compound	symmetry	case	functional	remark	result
hydroxylated α-cristobalite SiO2(101) (single silanols, 4.9 OH/nm²)	-	band of the O-H stretch of OH bonded to Si (one mode per cell) at the reacting site after the step O-HfCl3* + N2H4 → O-HfCl2(NHNH2)* + HCl (earlier: HfCl4 binds at O-H and loses Cl as HCl), A_cell = 1.6 nm²	DFT-PBEsol	such values missed their lab check in r2SCAN+rVV10; the product may have lower forms	vibrational frequency in the harmonic approximation 3636 1/cm
Ru-Al compound RuAl	Pm-3m	(2 -1 1) surface, unreconstructed, vicinal to Al-ended (100), third lowest-energy edge termination in PBEsol at midway chemical potentials, whose least coordinated atom is Ru with 8 neighbours, with 1 fewer Al atom per period than the crystal and its terraces would have	DFT-PBEsol	not checked against measurements	work function φ 4.63 eV
conversion of SiF3(OSiH3) and NH2OH to SiF3(ONH2) and SiH3(OH) in an aqueous medium	-	solutes in molecular (undissociated) form, 1 M in pure water, implicit solvation only	DLPNO-CCSD(T)/CBS//B3LYP-D4 plus ωB97M-V/SMD solvation	checked against only a few measurements	Gibbs free energy change for the reaction at 25 °C 20.9 kJ mol⁻¹
a-In–Ga–Zn–O with cation ratio In:Ga:Zn = 1:1:4	-	O atom (bonded to 1 In and 2 Ga; 2.36 Å from the defect) at interstitial H (charge -1; as a hydroxyl; nearest metals Zn at 2.4 Å, Zn at 2.4 Å, Ga at 3.1 Å, In at 3.4 Å and Ga at 3.4 Å)	DFT (r2SCAN)	such values missed their lab check; a learned potential made the glass; metals trap two of the electrons, and in HSE06 such forms are almost never as stable as charge +1	¹⁷O C_Q 4.40 MHz; quadrupolar asymmetry parameter η_Q 0.61
gas-phase dissociative electron attachment e⁻ + GeMe2F → GeMeF + CH3⁻	-	-	PBE0-D3(BJ)//ωB97X-D3(BJ)	not checked against measurements	0 K thermochemical threshold energy 1.78 eV
InGaZnO4 in a low-density amorphous state at 4.75 g/cm³	-	O atom (bonded to 2 In and 1 Zn; 3.67 Å from the defect) at an O vacancy holding one H (charge -1; as H on metal; the missing O was bonded to 1 In, 1 Ga and 2 Zn; nearest metals Zn at 1.7 Å, Ga at 2.0 Å, Zn at 2.3 Å, In at 2.5 Å and Zn at 3.2 Å)	DFT (r2SCAN)	such values missed their lab check; a learned potential made the glass; it may ionize in a larger cell; metals trap two of the electrons, and in HSE06 such forms are almost never as stable as charge +1	¹⁷O C_Q -5.44 MHz; quadrupolar asymmetry parameter η_Q 0.86
reaction Mo(CH2CHCH2)Cp(CO)2* + O* → Mo(cyclo[CCHCHCHCH])(CH2CHCH2)(CO)2* + OH* on Mo(321)	-	-	optB88-vdW//rev-vdW-DF2	the same calculation in rev-vdW-DF2 missed its lab check; the barrier may be far too high, as the path may not begin at the reactant's lowest pose	activation barrier from reactants adsorbed at infinite separation 3.01 eV
rutile TiO2 with 1 Ca_Ti and 1 V_O per 16-f.u. cell	-	lowest arrangement found, stress-free, space group Fmm2, the ideal rutile cell's axes a ≤ b	DFT-PBEsol	not checked against measurements; the rutile cell can't hold a distortion that may lower it; the cell is polar, so this may be a frozen ferroelectric's response; undoped rutile TiO2 comes out much too soft; includes local shifts around the defects	ionic polarisation (point-charge model, formal valences) 14.1 μC/cm2
N2 adsorbed on bare NiAl(110)	-	coverage 1.08 per nm², intact	r2SCAN+rVV10	this method missed its lab check	adsorption energy (negative if bound) -0.21 eV
β-Ga2O3 (C2/m) with I on 2.78% of the O sites (1.6×10²¹ cm⁻³)	-	periodic array of neutral dopants, site beside 3 Ga (1 of them tetrahedral), at the undoped r2SCAN lattice, no spin-orbit coupling	HSE06 on r2SCAN geometries	this method missed its lab check; forms that distort the whole host were lower	ΔE_BM (pristine host, rigid-band model, equal electron density) 1.395 eV; electron effective mass from the plasma frequency (undoped host, rigid bands, same n) 0.466 m0; unscreened plasmon energy of the undoped host at matched electron density in the rigid-band approximation (RBA) 2.17 eV
wurtzite AlN	-	B_Al–V_Al pair, charge -2, spin 1/2, about C1 symmetry, nucleus: Al with 4 N at 1.88 to 1.90 Å, 4.65 Å from the atom with the most spin	r2SCAN on HSE06 geometries	the isotropic part lacks core polarization	²⁷Al Fermi contact coupling A_iso 4.72 MHz; axial part b of the aluminum-27 hyperfine interaction (A∥ = A_iso + 2b) 0.83 MHz
tetragonal BaTiO3	P4mm	Rh on Ti's site	DD-RSH-CAM	the perfect host is probably unstable at 0 K	shortest Rh–O bond length, q = -1 2.04 Å; off-center displacement of Rh (charge state -1) 0.14 Å; shortest Rh–O bond length, q = -2 2.09 Å; off-center displacement of Rh (charge state -2) 0.13 Å; shortest Rh–O bond length, q = -3 2.23 Å; off-center displacement of Rh (charge state -3) 0.12 Å
P-substituted SnO2 (P42/mnm, Sn-site dopant fraction x = 4.17%, N_P = 1.1×10²¹ cm⁻³)	-	periodically doped with neutral impurities, r2SCAN cell parameters from before doping	DFT (r2SCAN)	not checked against measurements	mean linear strain ε_lin if the fixed-cell constraint were released -0.319 %; c-axis lattice strain upon cell relaxation -0.432 %; stress-free strain perpendicular to c -0.262 %; dopant lattice expansion coefficient β = (Δa/a)/N -2.77 Å3; calculated shift in band-gap energy when only the dopants' lattice strain is included 0.116 eV
polar orthorhombic (Pca21) Hf0.5Zr0.5O2 with La on 6.25% of the cation sites and compensating vacancies on 1.56% of the O sites	-	clamped to the polar phase's (001) plane at +2% biaxial strain, in its own lowest orientation, one quasi-random Hf15Zr15La2O63 cell	HSE06 on r2SCAN+rVV10 geometries	not checked against measurements	calculated bandgap (counting any defect levels) 5.04 eV
the reaction Ti(NH3)Br* → Ti(NH2)Br* + H* on N/Ti-terminated TiN(100)	-	-	rev-vdW-DF2	-	N-H separation at the saddle point for the dissociating bond 1.34 Å; magnitude of the TS imaginary frequency with the slab atoms held fixed 1369 1/cm; net Bader charge on the adsorbate in the activated complex 0.25 e; ZPE difference between transition state and initial state -0.13 eV
4H-SiC	P63mc	point defect Mn_Si, global-minimum configuration found for each charge state	DFT (r2SCAN)	not checked against measurements	lowest principal value of the defect elastic dipole, q = -1, Fermi energy at the valence-band maximum (expansion positive) 3.8 eV; elastic dipole tensor, middle principal component, q = -1, E_F at VBM, positive if the defect expands the lattice 8.1 eV; highest elastic dipole principal value for the defect with charge -1, Fermi level at the top of the valence band (expansion positive) 8.1 eV
amorphous InZnO_x (In/Zn = 2/1)	-	12 non-hydroxyl O atoms (those within 4 Å of the defect) at interstitial H (charge -1; as a hydroxyl; nearest metals Zn at 2.6 Å, In at 2.7 Å, In at 2.8 Å, Zn at 2.9 Å and In at 3.1 Å)	DFT (r2SCAN)	not checked against measurements; a learned potential made the glass; it may ionize in a larger cell; metals trap two of the electrons, and in HSE06 such forms are almost never as stable as charge +1; without the cell's charged background, about 0.2 eV higher per unit of positive charge	mean O 1s binding energy shift in the initial-state approximation, relative to the same atoms without the defect -0.13 eV
a-In–Ga–Zn–O with cation ratio In:Ga:Zn = 10:1:1	-	In atom (bonded to 5 O at 2.07 to 2.36 Å), pristine, quenched model 3	DFT (r2SCAN)	such values missed their lab check, which had only other elements; a learned potential made the glass	¹¹⁵In quadrupole coupling C_Q (eQV_zz/h) -131 MHz; quadrupolar asymmetry parameter η_Q 0.73
gas-phase dissociative ionization e⁻ + As(OMe)3 → As(OMe)2 + OCH3⁺ (rearranged) + 2 e⁻	-	-	CCSD(T)//ωB97X-D3(BJ)	not checked against measurements	0 K thermochemical threshold energy 10.57 eV
β-Si3N4	-	point defect As_N, N site type: 3 × Si at mean 1.74 Å, spin polarization 0 μB at q = 0 and 1 μB at q = -1	hybrid DFT (HSE06)	one charge is never the lowest (negative U)	mass-weighted structural difference ΔQ = (Σ m_i ΔR_i²)^½ between charge states 0 and -1 2.66 amu^½ Å; maximum atomic displacement between charge states 0 and -1 0.27 Å
bilayer of WSSe (Se-W-S from the bottom) on MoSSe (S-Mo-Se from the bottom) in AbA BcB stacking	-	stacking listed bottom to top, anions in uppercase, layers strained to a common in-plane lattice constant	optB86b-vdW	not checked against measurements; sensitive to the choice of valence shells	interlayer distance between facing atomic planes 3.241 Å
TiCl4 on Al-terminated γ-TiAl(110)	-	-	detailed balance with unit sticking on optB88-vdW//rev-vdW-DF2	the same calculation in rev-vdW-DF2 missed its lab check on binding energies	log10 of the desorption rate constant in s⁻¹ at 200 °C -8.4; log10 of the desorption rate constant in s⁻¹ at 300 °C -4.0; log10 of the desorption rate constant in s⁻¹ at 400 °C -0.9
Ge(110) with adsorbed H covering the rest of the surface	-	band of the Ge-H stretch of GeH bonded to three Ge (2 modes per cell) at the reacting site before the step H2S(g) → SH* + H* (at two bonded surface atoms (bare Ge and bare Ge)), A_cell = 1.4 nm²	r2SCAN+rVV10	-	intensity-weighted centroid of the harmonic frequencies 2033 1/cm; ν_anh (Morse estimate) 1952 1/cm; ω_harm (D in place of H) 1447 1/cm
gaseous PGMEA	-	name: 1-methoxy-2-propyl acetate	r2SCAN-D4//ωB97X-D3(BJ)	this method's mean absolute error is over its lab check's limit	vertical ionisation energy (VIE) 9.00 eV